Crystal; Space group; Functional; Average volume per atom [Å³ per atom]
ordered GaAs0.25Sb0.75; Cmmm, #65; DFT-PBE; 23.0
ZnGa2PbO6; P-6m2; SevenNet-l3i5 (machine-learned potential); 12.4